First-principles data

LAK with a full core hole on r2SCAN geometries predicts that an O atom (neighbours Ga at 1.87 Å (which has 4 O), Zn at 2.00 Å (4 O), In at 2.15 Å (5 O), In at 2.43 Å (6 O)) in amorphous 5:1:3 indium-gallium-zinc oxide (melt-quench model no. 2, without defects, 1 eV smearing, energy calibration from the experimental ZnO peak position) (remark: not checked against measurements; a learned potential made the glass) has a peak cross-section of the O K-edge absorption (1st of 2 peaks) of 1.29 Mb and a peak cross-section of the O K-edge absorption (2nd of 2 peaks) of 0.32 Mb.

rev-vdW-DF2//r2SCAN+rVV10 gives the reaction N-H* + Ti(OiPr)4 → N-Ti(OiPr)3* + iPrOH (first ligand exchange) on β-Si3N4(0001) terminated with 6.0 NH2 and 6.0 NH groups per nm² (in-plane supercell area 1.50 nm²) (remark: not checked against measurements) an adsorption energy before reaction (negative if bound) of -0.82 eV, a reaction energy (from the separated reactants to the separated products) of 0.12 eV, a reaction energy (from the separated reactants to the separated products, at the best site found) of 0.01 eV, a reaction energy (from the separated reactants to the adsorbed products, before desorption) of -0.29 eV and a desorption energy of the gaseous product of 0.41 eV.

ωB97M-V//ωB97X-D3(BJ) predicts that the gas-phase dissociation V(SH)3 → V(SH)2 + SH (remark: not checked against measurements) has a bond dissociation energy at 0 K of 2.72 eV.

r2SCAN+rVV10 predicts that a free-standing (110) film of 8 cation layers cut from polar orthorhombic (Pca21) ZrO2 (polar axis c, with 3 × (O added as a peroxide) on each face per 37 Å² cell) (remark: not checked against measurements; the k-mesh can miss a band edge) has an ionisation energy (mean of both faces) of 7.22 eV, an electron affinity (mean of both faces) of 3.85 eV and a calculated band gap (counting any surface states) of 3.37 eV.

HSE06-D3(BJ)//r2SCAN+rVV10 predicts that the etch step (*Si)SiF3 + H2O(g) → *SiH + SiF3(OH)(g) (H2O breaking the last Si-Si back bond; once the site has reacted with 2 F2) on Si(100)-(2×1), with one F on each dimer atom (1.18 nm² cell) (remark: r2SCAN+rVV10 missed its lab check on barriers; a higher saddle may lie on the way; the saddle covers only a later part of the step) has an activation barrier (from the adsorbed state) of 0.63 eV, a transition-state energy (relative to the separated reactants) of 0.31 eV and an overall barrier (largest rise from any state to a later one, desorption included) of 0.63 eV.

DD-r2SCAN predicts that N on O's site in InGaZnO4 (space group P2/m) (with its cations ordered, on the O site with 2 Ga + 2 Zn neighbours at a mean 1.99 Å, net spin 1 μB at charge +2 and 2 μB at charge +1, in a metastable form at charge +1) (remark: one charge is never the lowest (negative U); such values missed their lab check) has a relaxation energy (charge +2, from the geometry of charge +1) of 1.15 eV, a Huang Rhys factor (charge +2, from the geometry of charge +1) of 43, an effective phonon energy (charge +2, along the +2/+1 configuration coordinate) of 23 meV, an effective phonon energy (charge +1, along the +2/+1 configuration coordinate) of 20 meV and an emission width at 0 K (hole capture at charge +1) of 0.47 eV.

r2SCAN+rVV10 predicts that Li+Ga co-substituted ZnO in the zinc blende structure (cation site fractions: Li 4.17%, Ga 4.17%) (no applied stress, one SQS realization with cell contents Zn44Li2Ga2O48) has a mean Bader charge of Zn of 1.28 e, a mean Bader charge of Ga of 1.90 e, a mean Bader charge of Li of 0.89 e and a mean Bader charge of O of -1.29 e.

ωB97M-V//r2SCAN+rVV10 predicts that the reaction C2H3O2* + NH3 → AcOH + NH2* at a full inhibitor layer of acetic acid (bound by AcOH + OH* → C2H3O2* + H2O; 3.4 per nm²) on amorphous SiO2 with 4.1 OH per 100 Å² of surface (in-plane cell area 1.45 nm²) (remark: r2SCAN+rVV10 missed its lab check on layers' densities and losses; one patch of a glass that a learned potential made; the slab has a lower form) has a reaction energy (from the separated reactants to the adsorbed products) of -0.12 eV, a reaction energy (from the separated reactants to the separated products) of 0.52 eV and a desorption energy of the gaseous product of 0.63 eV.

RPBE//rev-vdW-DF2 predicts that SiOC(CH3)(CHC(CH3)(O)) on Co(0001) (remark: the same calculation in rev-vdW-DF2 missed its lab check; some starts fell apart, so it may be short-lived) has a formation energy (against CH4(g), H2O(g), SiH4(g) and H2(g)) of 6.20 eV.

LAK on r2SCAN geometries gives an In atom (bonded to 6 O; 2.57 Å from the defect) at an O vacancy (charge +2; the missing O was bonded to 3 In and 1 Zn; nearest metals Zn at 1.7 Å, In at 2.6 Å, In at 2.7 Å, In at 2.8 Å and Zn at 3.2 Å) in amorphous In-Zn oxide (In:Zn = 1:3) (remark: such values missed their lab check, which had only other elements; a learned potential made the glass; includes a lasting rearrangement of the glass) a quadrupole coupling C_Q of ¹¹⁵In of 209 MHz.

ωB97M-V//r2SCAN+rVV10 predicts that atomic Cl adsorbed on chlorinated monoclinic HfO2(-111), with 2.3 terminal Cl and 6.9 bridging Cl per nm² (at an adsorbate coverage of 0.76 per square nanometre) (remark: not checked against measurements) has an adsorption energy (negative if bound) of -0.32 eV and an adsorption energy (against half a free Cl2 molecule) of 0.93 eV.

r2SCAN on HSE06 geometries gives tungsten at an interstitial site in 4H-SiC (4H polytype, charge +3, spin 1/2, about Cs symmetry, nucleus: C with 4 Si at 1.83 to 1.90 Å, 3.94 Å from the atom with the most spin, mean of 2 alike) (remark: in a test radical the isotropic part was over 25% off the all-electron value) an isotropic ¹³C hyperfine coupling a of 15.7 MHz and an axial ¹³C hyperfine coupling b (A∥ = a + 2b) of 1.86 MHz.